DFT results

The (101) surface of Zr₂BiO₂ (#139) (3.5 Å film) was studied in rMS-RPBEl, where its work function equals 2.9 eV. Within v2-sregTM, the (110) surface of MgSc₂Ir (#225) (11.7 Å film) is found to have a work function of 4.1 eV. Within DFT-LDA, the (010) surface of BaSi2 (C2/m) (10.4 Å film) is found to have a work function of 3.5 eV. Within HSE06 hybrid DFT, the (101) surface of Hf₄IrAs (#124) (8.4 Å film) (remark: doubtful: the differences between the cells may be largely numerical noise or rounding) is found to have a work function of 3.8 eV.